First-principles data

According to r²SCAN+rVV10 shifted to the HSE06 gap, SiTeS (P2_1/c, No. 14) has a long-wavelength refractive index of 2.47, a high-frequency dielectric constant of 6.10, a refractive index at 589 nm of 2.66, an optical birefringence (λ → ∞) of 0.267, a refractive-index anisotropy at 589 nm of 0.360 and an Abbe coefficient of 8.8.
According to r²SCAN, Rh13Al2 intermetallic (P-1, No. 2) has an EFG Vzz (Al) of 0.53 ×10²¹ V/m², an asymmetry parameter of the electric field gradient at Al of 0.64, an Al quadrupolar coupling magnitude of 1.86 MHz and a frequency of the uppermost Al NQR line of 0.523 MHz.
According to r²SCAN+SOC, La2ThPN5 (I4/mcm, No. 140) has a valence-band spin-splitting energy of 0.00 meV, a valence-band spin-splitting coefficient α of 0.00 eV Å, a spin splitting of the conduction band of 0.00 meV and a linear spin-splitting coefficient of the conduction band of 0.00 eV Å.
According to r²SCAN, Ni2GeS3 (Cc) has an average QTAIM atomic volume of Ni of 12.5 Å^3, an average QTAIM atomic volume of Ge of 14.6 Å^3 and an average QTAIM atomic volume of S of 21.0 Å^3.
At the r²SCAN level, the vanadium nickel gallium carbide V4NiGaC2 (P-6m2, No. 187) shows a bulk modulus −V(∂P/∂V) of 208 GPa.
At the r²SCAN level, Pd3Ag2Au4 intermetallic (C2/m, No. 12) shows a plasma frequency of 5.70 eV, a Fermi-surface rms average of vF of 8.44 ×10⁵ m/s, an electrical resistivity times electron MFP of 13.5 ×10⁻¹⁶ Ω m², a lowest Drude plasma frequency of 5.23 eV, a largest principal value of ωp of 6.15 eV and a ρλ along the most favorable axis of 12.5 ×10⁻¹⁶ Ω m².
According to r²SCAN, Ba6AmCl2F12 (P-6) has a hole effective mass along the c axis of 39 m0.
At the r²SCAN+rVV10 level, C7H14Cl2N6OS2 (P-1, No. 2) shows an average QTAIM atomic volume of C of 8.3 Å^3, an average QTAIM atomic volume of H of 3.9 Å^3, an average QTAIM atomic volume of O of 15.7 Å^3, an average QTAIM atomic volume of N of 15.3 Å^3, an average QTAIM atomic volume of S of 24.3 Å^3 and an average QTAIM atomic volume of Cl of 32.7 Å^3.
At the r²SCAN level, Y8As4PSe3 (R-3m) shows an ε′(633 nm) of 6.5 and an imaginary part of the relative permittivity at 633 nm of 3.0.
At the r²SCAN shifted to the HSE06 gap level, Ba8Bi4Zr3O24 (I4/mmm) shows a long-wavelength refractive index of 2.06, a high-frequency dielectric constant of 4.22, a refractive index at 589 nm of 2.11, an optical birefringence (λ → ∞) of 0.005, a refractive-index anisotropy at 589 nm of 0.006 and an Abbe coefficient of 26.
At the r²SCAN level, Hf3TiFe4 (P4/mmm) shows a D(EF) with spin-orbit interaction of 0.23 per eV per atom and a spin-orbit-corrected cohesive energy E_coh of 5.28 eV/atom.
At the r²SCAN+rVV10 level, AgCuGe2Te4 (Fmm2, No. 42) shows an elastic stiffness constant C11 of 54.1 GPa, an elastic stiffness constant C12 of 35.2 GPa, an elastic stiffness constant C13 of 26.4 GPa, an elastic stiffness constant C22 of 113 GPa, an elastic stiffness constant C23 of 47.6 GPa and an elastic stiffness constant C33 of 36.4 GPa.